r²SCAN+D4+SOC run on lanthanum gold sulfide (LaAuS2) (Pnnm), Cl-on-S substitution, 1/16 substitution (remark: doubtful: it includes the strain energy of another functional's geometry) finished: substitution energy E_sub = 0.79 eV